{"compound": "HgZnSe2", "space_group": "P-4m2", "method": "TASK", "mean electron effective mass [m_e]": 0.09}
{"compound": "Ra2SeF2", "space_group": "I4/mmm", "method": "r2SCAN+SOC", "mean electron effective mass [m_e]": 0.27}
{"compound": "BaGeF4", "space_group": "Amm2", "method": "EV93", "mean electron effective mass [m_e]": 0.68}
{"compound": "Al4NP3", "space_group": "P3m1", "method": "HSE06", "mean electron effective mass [m_e]": 0.22}
{"compound": "CuAgIn2S2Se2", "space_group": "P1", "method": "r2SCAN", "mean electron effective mass [m_e]": 0.07}
{"compound": "SrCaMgN6C6O6", "space_group": "R3", "method": "r2SCAN+D3(BJ)-ATM", "remark": "doubtful", "mean electron effective mass [m_e]": 2.08}
{"compound": "In3Al4P7", "space_group": "R3m", "method": "vdW-DF-C09", "mean electron effective mass [m_e]": 0.35}
{"compound": "MgZn4O5", "space_group": "R-3m", "method": "LDA", "mean electron effective mass [m_e]": 0.24}
{"compound": "Na2Au2Se3S", "space_group": "Amm2", "method": "HLE17", "mean electron effective mass [m_e]": 0.89}
{"compound": "Ca2SnSe2S", "space_group": "Imm2", "method": "TASK", "mean electron effective mass [m_e]": 0.17}
{"compound": "CsLaPbF6", "space_group": "P3", "method": "PBEsol", "remark": "doubtful", "mean electron effective mass [m_e]": 1.57}
{"compound": "Ir2As2TeSe", "space_group": "P21", "method": "r2SCAN", "remark": "doubtful", "mean electron effective mass [m_e]": 0.92}
{"compound": "Ba5N2S2", "space_group": "C2/m", "method": "r2SCAN+SOC", "mean electron effective mass [m_e]": 0.39}
{"compound": "Sr2TeCl2", "space_group": "P-3m1", "method": "LDA", "mean electron effective mass [m_e]": 0.45}
{"compound": "HgZn4Se3Te2", "space_group": "Imm2", "method": "PBEsol", "mean electron effective mass [m_e]": 0.05}
{"compound": "Tl3InH4S4", "space_group": "P1", "method": "HSE06+D3(BJ)", "mean electron effective mass [m_e]": 0.30}
{"compound": "GeSiS2Se2", "space_group": "C2", "method": "PBEsol", "mean electron effective mass [m_e]": 0.59}
{"compound": "Ca2Hf3O8", "space_group": "C2/m", "method": "LDA", "mean electron effective mass [m_e]": 0.95}
{"compound": "MgCdZnSe2S", "space_group": "P1", "method": "r2SCAN", "mean electron effective mass [m_e]": 0.17}
{"compound": "Ag4HfTe3S", "space_group": "Cm", "method": "WC", "mean electron effective mass [m_e]": 0.35}
{"compound": "TiSHI", "space_group": "R3m", "method": "TASK", "mean electron effective mass [m_e]": 1.29}
{"compound": "Al4InNPAs3", "space_group": "Cm", "method": "PBEsol", "mean electron effective mass [m_e]": 0.12}
{"compound": "HgPbCl6", "space_group": "R-3", "method": "r2SCAN", "mean electron effective mass [m_e]": 0.44}
{"compound": "MgY2O4", "space_group": "Imma", "method": "BEEF-vdW", "mean electron effective mass [m_e]": 0.43}